First-principles data

ordered TiW0.5Mo0.5SSe3 (Pmm2), +2% (010) biaxial strain, out-of-plane dimension fixed / r2SCAN+D3(BJ) / average nearest-neighbour interatomic distance: 2.504 Å / min. W–1NN distance: 2.537 Å / largest W–ligand distance in the first coordination shell: 2.548 Å
IrAsTe (Pmn21), +2% (100) biaxial strain, out-of-plane dimension fixed / r²SCAN / average nearest-neighbour interatomic distance: 2.576 Å / min. As–1NN distance: 2.533 Å / largest As–ligand distance in the first coordination shell: 2.720 Å
K4InI3Br2 (C2/m), +3% strain along [010], no Poisson relaxation / r²SCAN / average nearest-neighbour interatomic distance: 3.366 Å / min. In–1NN distance: 3.452 Å / largest In–ligand distance in the first coordination shell: 3.555 Å
K2Li4LaAcAs4 (C2/m), +1% biaxial strain in the (001) plane, other dimensions held / r²SCAN / average nearest-neighbour interatomic distance: 2.836 Å / min. La–1NN distance: 3.184 Å / largest La–ligand distance in the first coordination shell: 3.410 Å
BeZnGe2As4 (I-42m), same cell size and shape as BeZnSn2As4 / r²SCAN / average nearest-neighbour interatomic distance: 2.422 Å / average of the 4 shortest interatomic distances from the Ge site: 2.547 Å
La2CaSnO6 (R-3), same cell size and shape as La2PbSnO6 / GGA-PBEsol / average nearest-neighbour interatomic distance: 2.211 Å / average of the 6 shortest interatomic distances from the Ca site: 2.413 Å
TaAsO5 (P4/nmm) / r²SCAN (remark: doubtful: two programs disagree under PBEsol) / average nearest-neighbour interatomic distance: 1.719 Å / average distance d_avg from As to the 4 nearest atoms: 1.672 Å
hexagonal La2O3 (P-3m1), +3.6% shear strain between [0001] and [11-20] / r²SCAN / average nearest-neighbour interatomic distance: 2.423 Å / min. La–1NN distance: 2.362 Å / largest La–ligand distance in the first coordination shell: 2.782 Å
BaLaAg2Sb2 (P-3m1), on the lattice of BaLaPd2Sb2 / r²SCAN / average nearest-neighbour interatomic distance: 2.922 Å / average of the 3 shortest interatomic distances from the Ag site: 2.675 Å
TaAu2 (P63/mmc), same cell size and shape as TaRh2 / r²SCAN / average nearest-neighbour interatomic distance: 2.594 Å / mean distance between the Au site and its first-shell neighbors: 2.808 Å
W3Si4 (I4/mmm), [110]–[001] shear strain: +2.25% / r²SCAN / average nearest-neighbour interatomic distance: 2.559 Å / min. Si–1NN distance: 2.543 Å / largest Si–ligand distance in the first coordination shell: 3.182 Å
PtPd3Ge2Si2 (Amm2), same cell size and shape as PtNi3Ge2Si2 / r²SCAN / average nearest-neighbour interatomic distance: 2.389 Å / average of the 6 shortest interatomic distances from the Pd site: 2.459 Å
TiPt2Ge3 (Pm), same cell size and shape as HfPt2Ge3 / r²SCAN / average nearest-neighbour interatomic distance: 2.496 Å / average of the 7 shortest interatomic distances from the Ti site: 2.819 Å
PbSi2CGe2 (P3m1), +3% (11-20) biaxial strain, out-of-plane dimension fixed / r²SCAN / average nearest-neighbour interatomic distance: 2.236 Å / min. C–1NN distance: 1.888 Å / largest C–ligand distance in the first coordination shell: 1.888 Å
In2Al5As6Sb (R3m), -2.25% (0001) biaxial strain, out-of-plane dimension fixed / r²SCAN / average nearest-neighbour interatomic distance: 2.475 Å / min. Sb–1NN distance: 2.619 Å / largest Sb–ligand distance in the first coordination shell: 2.684 Å
Ca10CuAg (I4/mmm), +2.4% (110) biaxial strain, out-of-plane dimension fixed / r²SCAN / average nearest-neighbour interatomic distance: 3.486 Å / min. Ag–1NN distance: 3.209 Å / largest Ag–ligand distance in the first coordination shell: 3.209 Å
AuGaSe2 (P-4m2), same cell size and shape as AgGaSe2 / r²SCAN / average nearest-neighbour interatomic distance: 2.497 Å / average of the 4 shortest interatomic distances from the Au site: 2.619 Å
Ga3P2Bi (P3m1), on the lattice of Ga3P2Sb / r²SCAN / average nearest-neighbour interatomic distance: 2.389 Å / average of the 4 shortest interatomic distances from the Bi site: 2.610 Å
BaSrTe2 (R3m), on the lattice of BaCaTe2 / r²SCAN / average nearest-neighbour interatomic distance: 3.321 Å / average of the 6 shortest interatomic distances from the Sr site: 3.293 Å
strontium oxide (P42/mnm), same cell size and shape as BaO / r²SCAN / average nearest-neighbour interatomic distance: 2.518 Å / average of the 4 shortest interatomic distances from the Sr site: 2.566 Å
BaCuInSn2 (Imm2), same cell size and shape as BaPtInSn2 / r²SCAN / average nearest-neighbour interatomic distance: 2.861 Å / average of the 5 shortest interatomic distances from the Cu site: 2.695 Å
MgCd3Te4 (Pmm2), +1.2% shear strain between [001] and [010] / HSE / average nearest-neighbour interatomic distance: 2.818 Å / min. Te–1NN distance: 2.796 Å / largest Te–ligand distance in the first coordination shell: 2.848 Å
Au2NiIn (I4/mmm), same cell size and shape as Au2AgIn / GGA-PBEsol / average nearest-neighbour interatomic distance: 2.919 Å / average of the 12 shortest interatomic distances from the Ni site: 2.933 Å
zinc blende ZnTe, -1.5% (001) biaxial strain, out-of-plane dimension fixed / r²SCAN / average nearest-neighbour interatomic distance: 2.621 Å / min. Zn–1NN distance: 2.621 Å / largest Zn–ligand distance in the first coordination shell: 2.621 Å
HgSn4S5 (R-3m), on the lattice of PbSn4S5 / r²SCAN / average nearest-neighbour interatomic distance: 2.910 Å / average of the 6 shortest interatomic distances from the Hg site: 2.871 Å
VPb2I6 (C2/m), same cell size and shape as VSn2I6 / r2SCAN+rVV10 / average nearest-neighbour interatomic distance: 3.018 Å / average of the 6 shortest interatomic distances from the Pb site: 3.196 Å
pyrite-type tin dioxide, +1% strain along [111], no Poisson relaxation / HSE / average nearest-neighbour interatomic distance: 2.080 Å / min. Sn–1NN distance: 2.077 Å / largest Sn–ligand distance in the first coordination shell: 2.093 Å
V3Mo3Al2C4 (P-3m1), same cell size and shape as Ta3Mo3Al2C4 / r²SCAN / average nearest-neighbour interatomic distance: 2.234 Å / mean distance between the V site and its first-shell neighbors: 2.107 Å
ordered Sr0.2Ca0.8O (C2/m), +1.6% (001) biaxial strain, out-of-plane dimension fixed / r²SCAN / average nearest-neighbour interatomic distance: 2.394 Å / min. Ca–1NN distance: 2.354 Å / largest Ca–ligand distance in the first coordination shell: 2.486 Å
MgY2ZrN4 (I-42m), same cell size and shape as MgIn2ZrN4 / r²SCAN / average nearest-neighbour interatomic distance: 2.091 Å / average of the 4 shortest interatomic distances from the Y site: 2.196 Å
Sb3Se2 (R-3m), -3.6% biaxial strain in the (0001) plane, other dimensions held / r²SCAN / average nearest-neighbour interatomic distance: 2.833 Å / min. Se–1NN distance: 2.835 Å / largest Se–ligand distance in the first coordination shell: 3.291 Å
InGaAl4P6 (P3m1), -3% (0001) biaxial strain, out-of-plane dimension fixed / r²SCAN / average nearest-neighbour interatomic distance: 2.341 Å / min. In–1NN distance: 2.440 Å / largest In–ligand distance in the first coordination shell: 2.509 Å